Relaxed structures from a DFT study of Zn at the Σ3 (112)[1-10] symmetric tilt grain boundary in fcc Ir

They can include metastable forms and reference structures, such as a clean host or a free molecule. Learned potentials proposed many of the starting structures, and made any amorphous part.

A slab (Ir127Zn), relaxed in r2SCAN with the first 16 atoms held:
128
Lattice="5.4376 6.6597 0 -5.4376 6.6597 0 0 0 37.24" pbc="T T F"
Ir -2.042 2.775 17.245
Ir 0.677 2.776 17.245
Ir -2.042 9.435 17.245
Ir 0.677 9.435 17.245
Ir -3.402 4.942 18.081
Ir -0.683 4.942 18.081
Ir 2.036 4.942 18.081
Ir -0.683 11.602 18.081
Ir -0.683 1.612 19.157
Ir -3.402 8.273 19.157
Ir -0.683 8.272 19.157
Ir 2.036 8.272 19.157
Ir -4.761 6.105 19.993
Ir -2.042 6.105 19.993
Ir 0.677 6.106 19.993
Ir 3.396 6.105 19.993
Ir -2.045 5.099 6.495
Ir 0.674 5.099 6.495
Ir 3.393 5.099 6.495
Ir 0.674 11.759 6.495
Ir -3.404 7.229 7.211
Ir -0.685 7.229 7.211
Ir 2.033 7.229 7.211
Ir 4.752 7.229 7.211
Ir -2.045 2.769 7.836
Ir 0.674 2.769 7.837
Ir -2.045 9.428 7.836
Ir 0.674 9.428 7.837
Ir -3.405 4.985 8.716
Ir -0.686 4.985 8.716
Ir 2.033 4.985 8.716
Ir -0.686 11.645 8.716
Ir -4.764 7.242 9.529
Ir -2.045 7.242 9.529
Ir 0.674 7.243 9.529
Ir 3.392 7.242 9.529
Ir -0.685 2.787 10.232
Ir 2.033 2.787 10.232
Ir -0.685 9.447 10.232
Ir 2.034 9.447 10.232
Ir -2.044 4.992 11.042
Ir 0.675 4.992 11.042
Ir 3.394 4.992 11.042
Ir 0.675 11.652 11.042
Ir -3.403 7.212 11.854
Ir -0.685 7.212 11.854
Ir 2.035 7.212 11.854
Ir 4.753 7.212 11.854
Ir -2.043 2.788 12.585
Ir 0.676 2.788 12.585
Ir -2.043 9.448 12.585
Ir 0.676 9.448 12.585
Ir -3.404 5.007 13.41
Ir -0.685 5.007 13.41
Ir 2.034 5.007 13.409
Ir -0.685 11.667 13.409
Ir -4.761 7.215 14.217
Ir -2.042 7.216 14.217
Ir 0.676 7.215 14.217
Ir 3.395 7.215 14.217
Ir -0.683 2.772 14.917
Ir 2.036 2.772 14.917
Ir -0.684 9.431 14.917
Ir 2.035 9.431 14.917
Ir -2.042 5.004 15.782
Ir 0.677 5.003 15.782
Ir 3.396 5.003 15.782
Ir 0.677 11.663 15.782
Ir -3.402 7.197 16.61
Ir -0.683 7.196 16.61
Ir 2.036 7.197 16.609
Ir 4.755 7.197 16.609
Ir -0.683 3.867 20.629
Ir 2.037 3.867 20.629
Ir -0.684 10.527 20.629
Ir 2.036 10.526 20.629
Ir 0.676 1.672 21.456
Ir -2.042 8.333 21.456
Ir 0.678 8.332 21.457
Ir 3.396 8.334 21.461
Ir -3.402 6.101 22.32
Ir -0.684 6.101 22.32
Ir 2.037 6.103 22.32
Ir 4.753 6.103 22.32
Ir -2.042 3.883 23.02
Ir 0.676 3.887 23.02
Ir -2.042 10.542 23.019
Ir 0.676 10.546 23.02
Ir -0.679 1.674 23.839
Ir -3.399 8.336 23.829
Ir -0.689 8.336 23.829
Ir 2.028 8.334 23.839
Ir -4.762 6.115 24.65
Ir -2.043 6.118 24.655
Ir 0.676 6.114 24.651
Ir 3.395 6.117 24.654
Ir -0.682 3.884 25.379
Ir 2.036 3.879 25.384
Ir -0.686 10.539 25.384
Ir 2.031 10.544 25.38
Ir 0.67 1.662 26.184
Ir -2.044 8.327 26.198
Ir 0.679 8.322 26.184
Ir 3.393 8.333 26.21
Ir -3.404 6.119 27.004
Ir -0.686 6.118 27.003
Ir 2.035 6.119 27.002
Ir 4.752 6.119 27.002
Ir -2.045 3.913 27.705
Ir 0.678 3.909 27.707
Ir -2.046 10.559 27.734
Ir 0.668 10.568 27.707
Ir -0.67 1.666 28.514
Ir -3.392 8.306 28.535
Ir -0.697 8.306 28.532
Ir 2.017 8.326 28.514
Ir -4.759 6.111 29.39
Ir -2.045 6.09 29.365
Ir 0.67 6.111 29.389
Ir 3.392 6.092 29.409
Ir -0.669 3.91 30.023
Ir 2.022 3.921 30.017
Ir -0.675 10.58 30.016
Ir 2.018 10.569 30.022
Ir 0.612 1.762 30.744
Ir 0.735 8.422 30.744
Ir 3.392 8.447 30.736
Zn -2.045 8.423 30.836

A slab (Ir127Zn), relaxed in r2SCAN with the first 16 atoms held:
128
Lattice="5.4376 6.6597 0 -5.4376 6.6597 0 0 0 37.24" pbc="T T F"
Ir -2.042 2.775 17.245
Ir 0.677 2.776 17.245
Ir -2.042 9.435 17.245
Ir 0.677 9.435 17.245
Ir -3.402 4.942 18.081
Ir -0.683 4.942 18.081
Ir 2.036 4.942 18.081
Ir -0.683 11.602 18.081
Ir -0.683 1.612 19.157
Ir -3.402 8.273 19.157
Ir -0.683 8.272 19.157
Ir 2.036 8.272 19.157
Ir -4.761 6.105 19.993
Ir -2.042 6.105 19.993
Ir 0.677 6.106 19.993
Ir 3.396 6.105 19.993
Ir -2.045 5.099 6.495
Ir 0.674 5.099 6.495
Ir 3.393 5.099 6.495
Ir 0.674 11.759 6.495
Ir -3.404 7.23 7.211
Ir -0.685 7.229 7.211
Ir 2.033 7.229 7.211
Ir 4.752 7.229 7.211
Ir -2.045 2.769 7.837
Ir 0.674 2.769 7.837
Ir -2.045 9.429 7.837
Ir 0.674 9.429 7.837
Ir -3.405 4.985 8.716
Ir -0.686 4.985 8.716
Ir 2.032 4.985 8.716
Ir -0.686 11.645 8.716
Ir -4.764 7.243 9.528
Ir -2.045 7.243 9.528
Ir 0.673 7.243 9.528
Ir 3.392 7.243 9.528
Ir -0.685 2.788 10.232
Ir 2.033 2.788 10.233
Ir -0.685 9.447 10.232
Ir 2.033 9.447 10.233
Ir -2.044 4.993 11.042
Ir 0.675 4.993 11.042
Ir 3.394 4.993 11.042
Ir 0.675 11.652 11.042
Ir -3.403 7.212 11.854
Ir -0.684 7.212 11.854
Ir 2.034 7.212 11.854
Ir 4.753 7.212 11.854
Ir -2.043 2.788 12.585
Ir 0.676 2.788 12.585
Ir -2.043 9.448 12.585
Ir 0.676 9.448 12.585
Ir -3.404 5.007 13.409
Ir -0.685 5.007 13.41
Ir 2.034 5.007 13.409
Ir -0.685 11.667 13.409
Ir -4.761 7.215 14.216
Ir -2.042 7.215 14.216
Ir 0.676 7.215 14.216
Ir 3.395 7.215 14.216
Ir -0.683 2.771 14.918
Ir 2.035 2.772 14.917
Ir -0.683 9.431 14.918
Ir 2.035 9.431 14.917
Ir -2.042 5.003 15.782
Ir 0.677 5.003 15.782
Ir 3.396 5.003 15.782
Ir 0.677 11.663 15.782
Ir -3.402 7.197 16.609
Ir -0.683 7.197 16.609
Ir 2.036 7.197 16.609
Ir 4.755 7.196 16.608
Ir -0.683 3.866 20.638
Ir 2.035 3.867 20.632
Ir -0.683 10.528 20.63
Ir 2.036 10.526 20.632
Ir 0.676 1.674 21.459
Ir -2.041 8.333 21.456
Ir 0.676 8.334 21.456
Ir 3.397 8.333 21.459
Ir -3.402 6.1 22.316
Ir -0.683 6.098 22.317
Ir 2.035 6.1 22.315
Ir 4.754 6.097 22.318
Ir -2.046 3.884 23.035
Ir 0.68 3.885 23.035
Ir -2.042 10.542 23.023
Ir 0.675 10.542 23.023
Ir -0.685 1.67 23.836
Ir -3.405 8.332 23.824
Ir -0.685 8.336 23.834
Ir 2.035 8.332 23.824
Ir -2.043 6.118 24.646
Ir 0.675 6.118 24.647
Ir -4.761 6.112 24.651
Ir 3.394 6.112 24.652
Ir -0.685 3.892 25.4
Ir 2.029 3.88 25.379
Ir -0.685 10.543 25.394
Ir 2.039 10.539 25.378
Ir 0.673 1.665 26.195
Ir -2.043 8.325 26.189
Ir 0.673 8.325 26.188
Ir 3.395 8.325 26.196
Ir -3.402 6.113 26.999
Ir -0.685 6.11 27.002
Ir 2.031 6.113 27
Ir 4.752 6.108 27.014
Ir -2.054 3.915 27.71
Ir 0.681 3.914 27.709
Ir -2.03 10.557 27.734
Ir 0.659 10.557 27.734
Ir -0.687 1.658 28.526
Ir -3.392 8.309 28.532
Ir -0.686 8.331 28.505
Ir 2.02 8.31 28.531
Ir -4.752 6.116 29.349
Ir 3.382 6.114 29.349
Ir -2.052 6.096 29.392
Ir 0.681 6.096 29.393
Ir -0.685 3.897 30.038
Ir 2.005 3.883 30.027
Ir 2.06 10.543 30.027
Zn -0.684 10.762 30.365
Ir -1.975 8.485 30.725
Ir 0.605 8.481 30.724
Ir 0.668 1.761 30.754
Ir 3.398 8.421 30.754

A slab (Ir127Zn), relaxed in r2SCAN with the first 16 atoms held:
128
Lattice="5.4376 6.6597 0 -5.4376 6.6597 0 0 0 37.24" pbc="T T F"
Ir -2.042 2.775 17.245
Ir 0.677 2.776 17.245
Ir -2.042 9.435 17.245
Ir 0.677 9.435 17.245
Ir -3.402 4.942 18.081
Ir -0.683 4.942 18.081
Ir 2.036 4.942 18.081
Ir -0.683 11.602 18.081
Ir -0.683 1.612 19.157
Ir -3.402 8.273 19.157
Ir -0.683 8.272 19.157
Ir 2.036 8.272 19.157
Ir -4.761 6.105 19.993
Ir -2.042 6.105 19.993
Ir 0.677 6.106 19.993
Ir 3.396 6.105 19.993
Ir -2.045 5.099 6.495
Ir 0.674 5.099 6.495
Ir 3.393 5.099 6.495
Ir 0.674 11.758 6.495
Ir -3.404 7.229 7.211
Ir -0.685 7.229 7.211
Ir 2.034 7.229 7.211
Ir 4.752 7.229 7.211
Ir -2.045 2.769 7.837
Ir 0.674 2.769 7.836
Ir -2.045 9.428 7.837
Ir 0.674 9.428 7.836
Ir -3.405 4.985 8.716
Ir -0.686 4.985 8.716
Ir 2.032 4.985 8.716
Ir -0.686 11.645 8.716
Ir -4.764 7.243 9.528
Ir -2.045 7.243 9.528
Ir 0.674 7.243 9.528
Ir 3.392 7.242 9.528
Ir -0.685 2.787 10.232
Ir 2.033 2.787 10.232
Ir -0.685 9.447 10.232
Ir 2.033 9.447 10.232
Ir -2.044 4.992 11.042
Ir 0.675 4.992 11.042
Ir 3.394 4.992 11.042
Ir 0.675 11.652 11.042
Ir -3.403 7.212 11.854
Ir -0.684 7.212 11.854
Ir 2.035 7.212 11.854
Ir 4.753 7.212 11.854
Ir -2.043 2.788 12.585
Ir 0.676 2.788 12.585
Ir -2.043 9.448 12.585
Ir 0.676 9.448 12.585
Ir -3.404 5.007 13.409
Ir -0.685 5.007 13.409
Ir 2.034 5.007 13.409
Ir -0.685 11.666 13.409
Ir -4.761 7.216 14.216
Ir -2.042 7.215 14.216
Ir 0.677 7.216 14.216
Ir 3.395 7.215 14.217
Ir -0.683 2.772 14.918
Ir 2.035 2.772 14.918
Ir -0.683 9.431 14.918
Ir 2.035 9.431 14.918
Ir -2.042 5.003 15.783
Ir 0.677 5.003 15.781
Ir 3.396 5.003 15.781
Ir 0.677 11.663 15.781
Ir -3.402 7.197 16.608
Ir -0.683 7.197 16.608
Ir 2.036 7.196 16.609
Ir 4.755 7.196 16.61
Ir -0.681 3.868 20.645
Ir 2.037 3.866 20.625
Ir -0.685 10.526 20.625
Ir 2.034 10.527 20.646
Ir 0.676 1.671 21.455
Ir -2.042 8.337 21.459
Ir 0.677 8.331 21.454
Ir 3.396 8.33 21.461
Ir -3.404 6.104 22.317
Ir -0.681 6.104 22.317
Ir 2.036 6.1 22.321
Ir 4.753 6.1 22.322
Ir -2.043 3.893 23.026
Ir 0.67 3.885 23.014
Ir -2.043 10.546 23.028
Ir 0.682 10.545 23.014
Ir -0.684 1.675 23.832
Ir -3.4 8.339 23.826
Ir -0.689 8.339 23.826
Ir 2.033 8.335 23.832
Ir -2.042 6.114 24.647
Ir -4.763 6.121 24.657
Ir 0.678 6.121 24.657
Ir 3.394 6.101 24.669
Ir -0.686 3.884 25.384
Ir 2.018 3.878 25.377
Ir -0.668 10.537 25.376
Ir 2.036 10.544 25.384
Ir 0.686 1.678 26.192
Ir -2.044 8.326 26.186
Ir 0.664 8.338 26.192
Ir 3.393 8.319 26.195
Ir -3.403 6.124 26.998
Ir -0.686 6.125 26.998
Ir 2.034 6.116 27.009
Ir 4.752 6.116 27.009
Ir -2.044 3.914 27.707
Ir 0.654 3.924 27.721
Zn -2.043 10.559 27.696
Ir 0.694 10.583 27.72
Ir -0.687 1.656 28.523
Ir -3.408 8.322 28.514
Ir -0.684 8.322 28.515
Ir 2.033 8.316 28.523
Ir -4.766 6.1 29.382
Ir -2.043 6.096 29.386
Ir 0.68 6.101 29.383
Ir 3.395 6.094 29.43
Ir -0.691 3.899 30.032
Ir 2.053 3.911 29.995
Ir -0.704 10.57 29.996
Ir 2.038 10.559 30.032
Ir 0.688 1.776 30.739
Ir -2.045 8.43 30.725
Ir 0.662 8.434 30.739
Ir 3.394 8.438 30.732
